At the r2SCAN+U level, Ti<sub>5</sub>O<sub>6</sub> (Cm) shows a ρ of 4.75 g cm⁻³ and an E<sub>hull</sub> (compound itself excluded from the hull) of 42 meV/atom. Experimentally, TiO1.20 (alloy, cubic, Fm-3m) has a density of 4.803 g/cm³ (298 K, macroscopic density, quenched from 1000 C, vacancy-containing).
At the r2SCAN level, Rb5AgP2 (R-3m) shows a ρ of 3.62 g cm⁻³, an E<sub>hull</sub> (compound itself excluded from the hull) of 8 meV/atom and a cohesive energy (E<sub>coh</sub>) of 2.02 eV/atom.
According to r2SCAN+rVV10, lanthanum monosilicide (Cmcm) has a ρ of 5.40 g cm⁻³, an E<sub>hull</sub> (compound itself excluded from the hull) of -37 meV/atom, a cohesive energy (E<sub>coh</sub>) of 5.35 eV/atom and a DOS at the Fermi level of 0.45 per eV per atom. When LaSi (Pnma) is measured, the density is 5.43 g/cm³ (X-ray).
At the r2SCAN level, Ta7B2C6 (P-3m1) shows a ρ of 14.07 g cm⁻³, an E<sub>hull</sub> (compound itself excluded from the hull) of 20 meV/atom, a cohesive energy (E<sub>coh</sub>) of 8.27 eV/atom and a DOS at the Fermi level of 0.31 per eV per atom.
According to r2SCAN, PdHf7O16 (P1) has a ρ of 9.98 g cm⁻³, an E<sub>hull</sub> (compound itself excluded from the hull) of 57 meV/atom and a cohesive energy (E<sub>coh</sub>) of 7.25 eV/atom.
According to r2SCAN, Zn2Ge2As3P (C2) has a ρ of 5.06 g cm⁻³, an E<sub>hull</sub> (compound itself excluded from the hull) of 3 meV/atom and a cohesive energy (E<sub>coh</sub>) of 3.08 eV/atom.
According to r2SCAN, Sn<sub>2</sub>Ta<sub>3</sub>B<sub>4</sub> (Immm) has a ρ of 11.11 g cm⁻³, an E<sub>hull</sub> (compound itself excluded from the hull) of 197 meV/atom, a cohesive energy (E<sub>coh</sub>) of 6.57 eV/atom and a DOS at the Fermi level of 0.37 per eV per atom.
According to r2SCAN, PdCd<sub>16</sub>Te<sub>16</sub> (I-43m) has a ρ of 5.80 g cm⁻³, an E<sub>hull</sub> (compound itself excluded from the hull) of 43 meV/atom and a cohesive energy (E<sub>coh</sub>) of 2.26 eV/atom.
According to PBEsol, InPt<sub>4</sub>Mg (I4/mmm) has a ρ of 16.13 g cm⁻³, an E<sub>hull</sub> (compound itself excluded from the hull) of 88 meV/atom and a DOS at the Fermi level of 0.82 per eV per atom.
According to r2SCAN, BiGa<sub>2</sub>ZnRh<sub>4</sub> (I4/mmm) has a ρ of 10.29 g cm⁻³, an E<sub>hull</sub> (compound itself excluded from the hull) of 69 meV/atom, a cohesive energy (E<sub>coh</sub>) of 4.42 eV/atom and a DOS at the Fermi level of 0.33 per eV per atom.
At the r2SCAN level, Zr<sub>15</sub>Pb<sub>6</sub>N<sub>10</sub> (P-3m1) shows a ρ of 8.95 g cm⁻³, an E<sub>hull</sub> (compound itself excluded from the hull) of 56 meV/atom, a cohesive energy (E<sub>coh</sub>) of 6.16 eV/atom and a DOS at the Fermi level of 0.42 per eV per atom.
At the r2SCAN level, Zn3WN4 (Pmn21) shows a ρ of 7.43 g cm⁻³, an E<sub>hull</sub> (compound itself excluded from the hull) of -188 meV/atom and a cohesive energy (E<sub>coh</sub>) of 4.36 eV/atom.
At the r2SCAN level, ZrSc<sub>2</sub>C (R-3m) shows a ρ of 4.16 g cm⁻³, an E<sub>hull</sub> (compound itself excluded from the hull) of 197 meV/atom, a cohesive energy (E<sub>coh</sub>) of 5.66 eV/atom and a DOS at the Fermi level of 0.65 per eV per atom.
According to r2SCAN, Gd2O2(CO3) (Pbcn) has a ρ of 6.96 g cm⁻³ and a cohesive energy (E<sub>coh</sub>) of 6.69 eV/atom.
According to r2SCAN, Be<sub>5</sub>Ge<sub>2</sub>Si<sub>3</sub>N<sub>10</sub> (P2<sub>1</sub>) has a ρ of 3.98 g cm⁻³, an E<sub>hull</sub> (compound itself excluded from the hull) of 3 meV/atom and a cohesive energy (E<sub>coh</sub>) of 5.57 eV/atom.
At the r2SCAN+rVV10 level, Ti<sub>4</sub>AlGe<sub>2</sub>AsO<sub>16</sub> (Pmma) shows a ρ of 4.94 g cm⁻³, an E<sub>hull</sub> (compound itself excluded from the hull) of 15 meV/atom and a cohesive energy (E<sub>coh</sub>) of 6.05 eV/atom.